{"formula": "AgCrO3F", "sg": "C2/m", "case": "sheet, 2 layers", "xc": "LDA", "remark": "doubtful", "hole effective mass m_h* harmonically averaged over directions [m₀]": 7.237}
{"formula": "InGa4Sb5", "sg": "Imm2", "xc": "HSE06", "hole effective mass m_h* harmonically averaged over directions [m₀]": 0.083, "median photon energy of the optical transitions [eV]": 3.586}
{"formula": "Cs3GaAs2", "sg": "C2/c", "xc": "PBEsol+D3(BJ)", "remark": "doubtful", "hole effective mass m_h* harmonically averaged over directions [m₀]": 1.260}
{"formula": "ScBi2SbSe6", "sg": "Cm", "xc": "r2SCAN+D3(BJ)", "hole effective mass m_h* harmonically averaged over directions [m₀]": 0.563}
{"formula": "SiBiTe3", "sg": "P-31m", "xc": "r2SCAN+D3(BJ)", "hole effective mass m_h* harmonically averaged over directions [m₀]": 0.662, "Hill shear modulus [GPa]": 12.45, "Young's modulus E in the Hill approximation [GPa]": 31.54, "elastic stiffness c11 [GPa]": 61.07, "elastic stiffness c12 [GPa]": 20.80, "elastic stiffness c13 [GPa]": 9.97}
{"formula": "Sr3SeTe2", "sg": "Immm", "xc": "r2SCAN", "hole effective mass m_h* harmonically averaged over directions [m₀]": 0.420}
{"formula": "Cd3ZnSTe3", "sg": "R3m", "xc": "r2SCAN+D3(BJ)-ATM+SOC", "hole effective mass m_h* harmonically averaged over directions [m₀]": 0.174}
{"formula": "Sr2VInAl2S8", "sg": "P-42m", "xc": "HISS", "hole effective mass m_h* harmonically averaged over directions [m₀]": 1.537, "Hill shear modulus [GPa]": 19.91, "Young's modulus E in the Hill approximation [GPa]": 50.79, "frequency of the highest optical mode at Γ in the computed cell [cm⁻¹]": 493.9, "highest spin moment of any atom [μ_B]": 1.855, "mixing enthalpy with respect to P4/nbm SrVAlS4 and P4/nbm SrInAlS4 [meV per atom]": 2.689}
{"formula": "KRb3Li4Te4", "sg": "I4mm", "xc": "r2SCAN", "remark": "doubtful", "hole effective mass m_h* harmonically averaged over directions [m₀]": 0.855}
{"formula": "CaMg3O8", "sg": "R-3", "xc": "TASK", "hole effective mass m_h* harmonically averaged over directions [m₀]": 1.278}
{"formula": "HgZnS2", "sg": "Cm", "xc": "GAM", "hole effective mass m_h* harmonically averaged over directions [m₀]": 0.314}
{"formula": "Pb4SnTe5", "sg": "I4/mmm", "xc": "LDA", "hole effective mass m_h* harmonically averaged over directions [m₀]": 0.115}
{"formula": "aluminum orthoniobate (AlNbO4)", "sg": "P2/c", "xc": "LDA", "remark": "doubtful", "hole effective mass m_h* harmonically averaged over directions [m₀]": 2.047}
{"formula": "In3GaTe2Se2", "sg": "Cm", "xc": "r2SCAN+D3(BJ)", "remark": "doubtful: the gap is so narrow that the bands may be inverted", "hole effective mass m_h* harmonically averaged over directions [m₀]": 0.258}
{"formula": "Y4Cu3AgSe8", "sg": "P3m1", "xc": "PBEsol", "hole effective mass m_h* harmonically averaged over directions [m₀]": 0.314, "mixing enthalpy with respect to P3m1 YCuSe2 and P3m1 YAgSe2 [meV per atom]": 4.881}
{"formula": "Y4Cu4O4Se3S", "sg": "I4mm", "xc": "HSE06", "hole effective mass m_h* harmonically averaged over directions [m₀]": 0.611, "mixing enthalpy with respect to P4/nmm YCuOSe and P4/nmm YCuOS [meV per atom]": 1.908}
{"formula": "LiZrRhSn", "sg": "F-43m", "xc": "r2SCAN+rVV10", "remark": "doubtful", "hole effective mass m_h* harmonically averaged over directions [m₀]": 0.890}
{"formula": "La3ScN2O3", "sg": "Cm", "xc": "PBEsol", "remark": "doubtful", "hole effective mass m_h* harmonically averaged over directions [m₀]": 2.836}
{"formula": "NaCrSe2", "sg": "R3m", "observed": "NaCrSe2 (R-3m): ordered moment 2.36 μB (for Cr, powder neutron diffraction)", "xc": "LDA", "hole effective mass m_h* harmonically averaged over directions [m₀]": 3.951, "highest spin moment of any atom [μ_B]": 3.362}
{"formula": "Li2AgAsS4", "sg": "I-42m", "xc": "r2SCAN", "hole effective mass m_h* harmonically averaged over directions [m₀]": 1.288, "Hill shear modulus [GPa]": 14.56, "Young's modulus E in the Hill approximation [GPa]": 38.91, "elastic stiffness c11 [GPa]": 57.29, "elastic stiffness c12 [GPa]": 37.26, "elastic stiffness c13 [GPa]": 32.88}
{"formula": "Sn2ZrF8", "sg": "C2/m", "xc": "r2SCAN+rVV10", "hole effective mass m_h* harmonically averaged over directions [m₀]": 1.180}
{"formula": "MgAc2O4", "sg": "I4/mmm", "xc": "r2SCAN", "hole effective mass m_h* harmonically averaged over directions [m₀]": 1.475}
{"formula": "LaLu3Al4O12", "sg": "Im-3m", "xc": "PBEsol", "hole effective mass m_h* harmonically averaged over directions [m₀]": 0.763, "frequency of the highest optical mode at Γ in the computed cell [cm⁻¹]": 819.7}
{"formula": "yttrium orthoniobate (YNbO4)", "sg": "I41/amd", "xc": "PBEsol", "hole effective mass m_h* harmonically averaged over directions [m₀]": 1.493}